cubic TaAlSrBaO6(110) slab in #216 / r2SCAN / surface energy 1.39 J/m²
monoclinic Hf5ScC6 in #12 / r2SCAN / volume 12.5 Å³ per atom
triclinic In16MnGeAs6Se36 in #1 / r2SCAN+rVV10 (remark: the magnetic order is undecided) / net magnetic moment 0.08 μB per atom
monoclinic Ca2Cs7H11 in #12 / r2SCAN+rVV10 / volume 26.0 Å³ per atom